Simulation summary

Crystal & Symmetry & Case & experiment & Functional & Remark & Result \\
\hline
Ge1 O4 Ti1 & No. 12 & C2/m order with 25% unlike pairs & - & PBEsol & - & average volume per atom 11 Å3/atom \\
Au2 Cu1 Sn4 & No. 12 & +4.5% biaxial strain in the (010) plane & - & PBEsol & - & DOS within ~0.2 eV of EF 0.381 states/eV per atom; average in-plane normal stress (+ tensile, − compressive) 3.433 GPa \\
Cu1 Ni1 Ru1 & No. 44 & - & - & SCAN & - & calculated band gap 0.0 eV \\
scheelite-type hafnium germanate & - & - & - & r2SCAN & - & formation energy per atom -2.9 eV/atom \\
Au1 Mg4 Rh1 & No. 65 & - & - & PBEsol & - & DOS within ~0.2 eV of EF 0.402 states/eV per atom \\
Hf4 Ti1 W1 & No. 38 & - & - & PBEsol+DMFT & - & maximum long-time d-shell magnetic moment in the paramagnetic phase 0.298 Bohr magnetons; highest instantaneous on-site magnetic moment of the d electrons 1.663 Bohr magnetons; mass enhancement m*/m 1.085 \\
Mo1 Re1 S2 Te2 & No. 8 & - & - & HSE06+D3(BJ) & - & calculated band gap 0.0 eV \\
Ba2 O5 Y2 & No. 14 & on the lattice of Ba2Bi2O5 & - & r2SCAN & doubtful: a control may not isolate what it is meant to, or may not be quite as described & optical transition energy (median) 8.052 eV \\
Au1 Ca2 In4 Li1 & No. 38 & - & - & r2SCAN & - & DOS within ~0.2 eV of EF 0.321 states/eV per atom \\
C₄H₄O₂ & No. 4 & +2% biaxial strain in the (001) plane & - & DD-RSH-CAM & - & calculated Eg (direct) 7.576 eV \\
Ca1 Co2 Ge2 & No. 139 & on the lattice of CaCo2Sn2 & - & HSE06 & doubtful: the cell isn't fully relaxed & calculated band gap 0.0 eV \\
Fe2AgAl3 & P4/mmm & - & - & optPBE-vdW & - & net magnetic moment μ 0.1 Bohr magnetons per atom \\
gallium(III) selenide & No. 169 & on the lattice of Ga2S3 & - & PBEsol & - & electron effective mass 0.20 m_e \\
Cd1 Ni1 Pt4 & No. 123 & - & - & AM05+SOC & - & DOS within ~0.2 eV of EF 1.036 states/eV per atom; largest local spin magnetic moment μ_spin 0.643 Bohr magnetons; largest single-atom μ_orb (magnitude) 0.057 Bohr magnetons \\
tin dioxide & No. 227 & - & SnO2 (rutile, P42/mnm): band gap = 3.59 eV (direct forbidden) & DD-r²SCANH & - & calculated Eg (direct) 5.099 eV \\
Co5 Cu1 P1 & No. 123 & - & - & optPBE-vdW & - & formation energy per atom 0.0 eV/atom \\